Computed values

| crystal | system | method | total carbon spin population [electrons] | total oxygen spin population [electrons] | total silicon spin population [electrons] |
|---|---|---|---|---|---|
| 4H-silicon carbide | O-on-C substitution, 4H crystal, hexagonal (h) carbon lattice site, Q = +1, electron spin 1/2, roughly Cs defect geometry | HSE06 | 0.20 | 0.11 | 0.69 |